Computed values

r²SCAN+rVV10 predicts that an unsupported (001) nanosheet comprising 2 cationic layers of orthorhombic Pca21-Hf0.5Zr0.5O2 (polar along c, Hf and Zr ordered in alternate layers, after adsorption of 2 H2O on each face of the 26 Å² cell) (remark: not checked against measurements; includes the effect of the field from its faces' net charge; it may have no barrier to the lower form; only metastable) has a surface excess stress per side of the slab, parallel to the 5.04 Å cell axis (negative if compressive) of -1.56 N/m, a surface excess stress per side of the slab, at right angles to the 5.04 Å cell axis (negative if compressive) of 0.87 N/m and an absolute off-diagonal in-plane component of the excess stress tensor per face, with one axis along the 5.04 Å cell edge of 0.19 N/m.